Formula & Space group & System & Functional & Angle of the motion from the c axis (for the defect's N) [degrees] \\
\hline
wurtzite GaN & P63mc & P on N's site next to interstitial N, charge 0, Cs symmetry, local vibrational mode: the 3rd highest of 4, shared by the defect's N and P, in a phonon gap & r²SCAN & 67 \\